First-principles data

| Compound | Space group | System | Functional | Remark | Formation energy [eV per atom] | experiment |
|---|---|---|---|---|---|---|
| At$_3$La | Cmcm, orthorhombic | 2D slab, 1 layer | GAM | doubtful: it includes the strain energy of another functional's geometry | -1.40 | - |
| Cd$_2$Hg$_4$Mg$_2$Se$_5$Te$_3$ | I4mm, tetragonal | - | DFT (r2SCAN) | - | -0.43 | - |
| Br$_4$CsCu$_2$Li | I222, orthorhombic | - | DFT (r2SCAN) | - | -1.21 | - |
| NbIr2 | I41/amd | - | DFT-LDA | doubtful: it includes the strain energy of another functional's geometry | -0.58 | - |
| Bi$_2$SSb$_2$Te$_5$ | P2/m, monoclinic | - | rev-vdW-DF2 | - | -0.21 | - |
| Pb$_5$S$_4$Se$_4$Sn$_3$ | Pmm2, orthorhombic | - | DFT (PBEsol) | - | -0.50 | - |
| AgAu$_2$InMg$_2$Y$_3$ | Amm2, orthorhombic | - | PET-OMat-S (machine-learned potential) | doubtful: it relaxed to a cell whose proportions differ from the given one's by over 8% | -0.62 | - |
| In$_2$LaPd$_4$ | I4/mmm, tetragonal | - | hybrid DFT (HSE06) | doubtful: it includes the strain energy of another functional's geometry | -0.89 | - |
| Ag$_2$BiMg$_2$Sb | Imma, orthorhombic | - | hybrid DFT (HSE06) | doubtful: it includes the strain energy of another functional's geometry | -0.22 | - |
| AgScSe$_3$Sr | Cmcm, orthorhombic | - | PET-OMat-S+D3(BJ) (machine-learned potential) | - | -1.42 | - |
| Bi$_2$Ge$_3$O$_9$ | P6$_3$/m, hexagonal | - | DFT (r2SCAN) | - | -1.65 | - |
| Ni$_2$PSiY | I4mm, tetragonal | - | MS-B86bl | doubtful: it includes the strain energy of another functional's geometry | -0.96 | - |
| Br$_6$Cs$_2$DyLi | P4/mmm, tetragonal | - | PET-OMat-S (machine-learned potential) | - | -1.94 | - |
| O$_{12}$ScY$_7$ | Pm, monoclinic | - | LAK | doubtful: it includes the strain energy of another functional's geometry | -3.78 | - |
| N$_2$S$_2$SeY$_4$ | C2/m, monoclinic | - | AM05 | doubtful: it includes the strain energy of another functional's geometry | -2.04 | - |
| Ba4ZrTa2RuO12 | R-3m | - | hybrid DFT (HSE06) | doubtful: it includes the strain energy of another functional's geometry | -2.93 | - |
| Fe$_5$NiPt$_4$ | Pmmm, orthorhombic | - | DFT (PBEsol) | - | -0.16 | - |
| Hf3TiTa4Cr4 | P2/m | - | r2SCAN+rVV10 | doubtful: it includes the strain energy of another functional's geometry | 0.27 | - |
| Bi$_4$NiPtRu$_2$Ti$_4$ | I-4, tetragonal | - | DFT (r2SCAN) | - | -0.43 | - |
| Bi$_2$Se$_3$ (dibismuth triselenide) | R-3c, rhombohedral | - | MS-PBEl | doubtful: it includes the strain energy of another functional's geometry | -0.25 | Bi2Se3 (R-3m): formation enthalpy -140.2 kJ/mol (298 K) |
| In$_2$NY$_6$ | Fm-3m, cubic | - | DFT (r2SCAN) | - | -0.78 | - |
| Pb3Sn2SSe4 | I4/mmm | - | DFT (PBEsol) | - | -0.50 | - |
| Sc$_2$SnZn$_2$ | P4/mbm, tetragonal | - | PET-MAD-S 1.6 (machine-learned potential) | - | -0.50 | - |
| chalcopyrite silver aluminium diselenide | - | - | DFT (r2SCAN) | - | -0.74 | - |